Computed values

Compound & Space group & Case & Method & Result \\
\hline
MoW$_{2}$ & Fmmm, no. 69 & - & r2SCAN+SOC & near-Fermi-level density of states (DOS, window half-width ≈ 0.2 eV) 0.428 states/eV per atom; mean carrier speed at the Fermi energy 7.645 10⁵ m/s \\
ZnAuNb$_{4}$C$_{2}$ & P-6m2, no. 187 & on the lattice of Nb4AuAlC2 & DFT (PBEsol) & near-Fermi-level density of states (DOS, window half-width ≈ 0.2 eV) 0.504 states/eV per atom \\